DFT results

| crystal | symmetry | case | method | remark | result |
|---|---|---|---|---|---|
| AuCoF6 | - | neutral F vacancy (site 2 of 3) in a sheet, 32-atom cell | DFT-r2SCAN | doubtful | ionization energy 7.76 eV |
| Fr₂AsOF₅ | I4mm | - | PET-MAD-S 1.6 (machine-learned potential) | - | bulk modulus 23 GPa |
| Pd₇Au₂ | P3̄1m | Au(Pd)[0] defect (next to 2 Au and 10 Pd), supercell size: 27 atoms, chemical potential limit: Au-rich | DFT-PBEsol | - | formation energy -0.19 eV |
| Sr₄MgZnSb₂As₂ | Cm | - | DFT-HSE06 | - | density 4.518 g/cm³; mean distance to the nearest neighbour 2.872 Å; lattice constant a 16.89 Å; lattice constant b 4.520 Å; lattice constant c 8.024 Å; β of the conventional cell 91.16 ° |
| Ag2ZnAsS4 | I-4 | - | DFT-r2SCAN | - | density of states within about 0.4 eV of the Fermi level 0.302 states/eV per atom |
| Al6C3N2 | R-3m | Se substituting for N, 1 in 8 | DFT-HSE06 | - | substitution energy 3.25 eV |
| (110) GaSn₂Sb surface | I4̄2d | slab thickness = 6.7 Å | DFT-r2SCAN | - | surface energy 0.59 J/m2 |
| (101̄0) Ir₅Co surface | P6̄2m | slab thickness = 4.0 Å | DFT-PBEsol | not the ground state | mean distance to the nearest neighbour 2.445 Å; distance between the film's outermost nuclei 2.471 Å; shortest distance between two atoms 2.439 Å |